When the (11-20) surface of Mg₂CdHgSe₄ (P3m1, No. 156) (slab thickness = 8.6 Å) is calculated with DFT-HSE06, the calculated minimum direct energy gap is 2.422 eV. When BaSrCa₂Sb₂O (Imm2, No. 44) is calculated with DFT-HSE06, the G_VRH is 24.84 GPa, the VRH-averaged elastic modulus E is 61.05 GPa, the formation energy referenced to the I4mm phases of BaSr₃Sb₂O and BaCa₃Sb₂O is 32.75 meV atom⁻¹, the polycrystalline Poisson's ratio ν (Hill average) is 0.229, the polycrystalline longitudinal sound velocity is 3.971 km/s and the speed of sound (shear waves, polycrystal) is 2.355 km/s. We ran B3LYP on Bi3Te2S (P-3m1) (remark: doubtful) and found that its calculated largest gap near E_F is 0.232 eV and its calculated energy of the lowest unoccupied state relative to the highest occupied state is 0.232 eV. When the (10-11) surface of ilmenite-type zinc metastannate (R-3, No. 148) (slab thickness = 13.1 Å) is calculated with HISS, the EA is 4.64 eV.